Calculated properties

Compound & Symmetry & Theory & Undoped Seebeck coefficient (best conducting, 300 K) [μV/K] & Undoped Seebeck coefficient (best conducting, 600 K) [μV/K] & Undoped Seebeck coefficient (best conducting, 900 K) [μV/K] & Undoped Seebeck coefficient (second, 300 K) [μV/K] & Undoped Seebeck coefficient (second, 600 K) [μV/K] & Undoped Seebeck coefficient (second, 900 K) [μV/K] \\
\hline
monoclinic LaPdScSe$_{3}$ & P2$_{1}$/m & HSE06+SOC & 69 & 24 & -1 & -270 & -182 & -158 \\